Simulation summary

With r²SCAN, we obtain for tetragonal Al1 Hf1 N1 Y2 in P4/mmm an absorption of a small sphere in water (400 to 700 nm) of 14 μm²/μm³ and an absorption of a small sphere in water (700 to 1350 nm) of 3.6 μm²/μm³. Calculations on Nb6CoAs2 in P-62m with r²SCAN yield an absorption of a small sphere in water (400 to 700 nm) of 12 μm²/μm³ and an absorption of a small sphere in water (700 to 1350 nm) of 4.2 μm²/μm³. With r²SCAN, we obtain for orthorhombic Cu2 Ga3 Hf2 in Cmcm an absorption of a small sphere in water (400 to 700 nm) of 14 μm²/μm³ and an absorption of a small sphere in water (700 to 1350 nm) of 5.4 μm²/μm³. With r²SCAN, we obtain for orthorhombic Al1 Cu2 Mg2 in Immm an absorption of a small sphere in water (400 to 700 nm) of 14 μm²/μm³ and an absorption of a small sphere in water (700 to 1350 nm) of 3.5 μm²/μm³. With r²SCAN, we obtain for orthorhombic Cu3 Ga1 Ge1 in Pmmn an absorption of a small sphere in water (400 to 700 nm) of 15 μm²/μm³ and an absorption of a small sphere in water (700 to 1350 nm) of 2.9 μm²/μm³. Calculations on orthorhombic Ba1 Cu7 Zn5 in Imm2 with r²SCAN yield an absorption of a small sphere in water (400 to 700 nm) of 21 μm²/μm³ and an absorption of a small sphere in water (700 to 1350 nm) of 3.0 μm²/μm³. Calculations on YMgAu in P-62m with r²SCAN yield an absorption of a small sphere in water (400 to 700 nm) of 23 μm²/μm³ and an absorption of a small sphere in water (700 to 1350 nm) of 6.0 μm²/μm³. With r²SCAN, we obtain for Sr2Au4Zn5 in Fmmm an absorption of a small sphere in water (400 to 700 nm) of 22 μm²/μm³ and an absorption of a small sphere in water (700 to 1350 nm) of 4.8 μm²/μm³. With r²SCAN, we obtain for orthorhombic Ir1 Si2 Zr1 in Cmcm an absorption of a small sphere in water (400 to 700 nm) of 16 μm²/μm³ and an absorption of a small sphere in water (700 to 1350 nm) of 5.4 μm²/μm³. Calculations on cubic In1 Ir1 Li2 in F-43m with r²SCAN yield an absorption of a small sphere in water (400 to 700 nm) of 24 μm²/μm³ and an absorption of a small sphere in water (700 to 1350 nm) of 4.2 μm²/μm³. With r²SCAN, we obtain for tetragonal Al8 Mg1 Ni4 in I4/mmm an absorption of a small sphere in water (400 to 700 nm) of 12 μm²/μm³ and an absorption of a small sphere in water (700 to 1350 nm) of 5.1 μm²/μm³. With r²SCAN, we obtain for Nb2IrGa in Pmmm an absorption of a small sphere in water (400 to 700 nm) of 10 μm²/μm³ and an absorption of a small sphere in water (700 to 1350 nm) of 5.4 μm²/μm³. Calculations on tetragonal Ca2 N1 Pd1 Rh1 in P4/mmm with r²SCAN yield an absorption of a small sphere in water (400 to 700 nm) of 30 μm²/μm³ and an absorption of a small sphere in water (700 to 1350 nm) of 5.7 μm²/μm³. Calculations on tetragonal In1 Pd2 Pr2 in P4/mbm with r²SCAN yield an absorption of a small sphere in water (400 to 700 nm) of 17 μm²/μm³ and an absorption of a small sphere in water (700 to 1350 nm) of 6.8 μm²/μm³. With r²SCAN, we obtain for orthorhombic Ge1 Ir1 Yb1 in Pnma an absorption of a small sphere in water (400 to 700 nm) of 16 μm²/μm³ and an absorption of a small sphere in water (700 to 1350 nm) of 6.0 μm²/μm³. Calculations on tetragonal Al2 Co1 in P4/mmm with r²SCAN yield an absorption of a small sphere in water (400 to 700 nm) of 17 μm²/μm³ and an absorption of a small sphere in water (700 to 1350 nm) of 12 μm²/μm³. With r²SCAN, we obtain for hexagonal Mg15 Sc1 in P-6m2 an absorption of a small sphere in water (400 to 700 nm) of 8.8 μm²/μm³ and an absorption of a small sphere in water (700 to 1350 nm) of 1.7 μm²/μm³. Calculations on hexagonal Hf6 Rh1 Se2 in P-62m with r²SCAN yield an absorption of a small sphere in water (400 to 700 nm) of 14 μm²/μm³ and an absorption of a small sphere in water (700 to 1350 nm) of 3.7 μm²/μm³. With r²SCAN, we obtain for tetragonal Cu1 Mg2 Zn1 in P4/mmm an absorption of a small sphere in water (400 to 700 nm) of 7.0 μm²/μm³ and an absorption of a small sphere in water (700 to 1350 nm) of 1.9 μm²/μm³. Calculations on rhombohedral Ca3 Cu2 In7 in R-3m with r²SCAN yield an absorption of a small sphere in water (400 to 700 nm) of 16 μm²/μm³ and an absorption of a small sphere in water (700 to 1350 nm) of 4.1 μm²/μm³. Calculations on AgZn2Al2 in R-3m with r²SCAN yield an absorption of a small sphere in water (400 to 700 nm) of 5.0 μm²/μm³ and an absorption of a small sphere in water (700 to 1350 nm) of 1.3 μm²/μm³. With r²SCAN, we obtain for Pd3CuS in P21 an absorption of a small sphere in water (400 to 700 nm) of 20 μm²/μm³ and an absorption of a small sphere in water (700 to 1350 nm) of 4.6 μm²/μm³. Calculations on monoclinic Ag1 Au1 Cu1 in C2/m with r²SCAN yield an absorption of a small sphere in water (400 to 700 nm) of 32 μm²/μm³ and an absorption of a small sphere in water (700 to 1350 nm) of 1.1 μm²/μm³. With r²SCAN, we obtain for tetragonal Ga1 In2 Ti9 in P4/mmm an absorption of a small sphere in water (400 to 700 nm) of 16 μm²/μm³ and an absorption of a small sphere in water (700 to 1350 nm) of 3.6 μm²/μm³. With r²SCAN, we obtain for tetragonal Co5 Fe2 Ni1 in I4/mmm an absorption of a small sphere in water (400 to 700 nm) of 14 μm²/μm³ and an absorption of a small sphere in water (700 to 1350 nm) of 4.3 μm²/μm³. Calculations on AgPtO3 in Fd-3m with r²SCAN yield an absorption of a small sphere in water (400 to 700 nm) of 5.2 μm²/μm³ and an absorption of a small sphere in water (700 to 1350 nm) of 10 μm²/μm³. With r²SCAN, we obtain for Ti4Mn3Co in P4/mmm an absorption of a small sphere in water (400 to 700 nm) of 9.2 μm²/μm³ and an absorption of a small sphere in water (700 to 1350 nm) of 4.4 μm²/μm³. Calculations on Ba4Au3Sn in Pmm2 with r²SCAN yield an absorption of a small sphere in water (400 to 700 nm) of 29 μm²/μm³ and an absorption of a small sphere in water (700 to 1350 nm) of 9.7 μm²/μm³. With r²SCAN, we obtain for hexagonal Bi2 Co1 Sc6 in P-62m an absorption of a small sphere in water (400 to 700 nm) of 15 μm²/μm³ and an absorption of a small sphere in water (700 to 1350 nm) of 5.7 μm²/μm³. With r²SCAN, we obtain for Gd2CoSi2 in C2/m an absorption of a small sphere in water (400 to 700 nm) of 14 μm²/μm³ and an absorption of a small sphere in water (700 to 1350 nm) of 5.4 μm²/μm³. Calculations on trigonal In1 Se6 Ti3 in P-3m1 with r2SCAN+rVV10 yield an absorption of a small sphere in water (400 to 700 nm) of 15 μm²/μm³ and an absorption of a small sphere in water (700 to 1350 nm) of 6.2 μm²/μm³. With r²SCAN, we obtain for orthorhombic Ag3 Au3 Mg2 in Immm an absorption of a small sphere in water (400 to 700 nm) of 27 μm²/μm³ and an absorption of a small sphere in water (700 to 1350 nm) of 1.7 μm²/μm³.